{"compound": "WSSe", "space_group": "P-3m1", "system": "ε_biax = +2% in the (0001) plane", "method": "GFN1-xTB (tight binding)", "electron band mass [m_e]": 0.61}
{"compound": "ordered ZnS0.5Te0.5", "space_group": "R3m", "method": "RPBE", "electron band mass [m_e]": 0.11}
{"compound": "InScSi2O7", "space_group": "C2", "method": "GGA-PBE", "electron band mass [m_e]": 0.54}
{"compound": "hexagonal LaCl3", "space_group": "P63/m", "method": "WC", "remark": "doubtful", "electron band mass [m_e]": 8.18}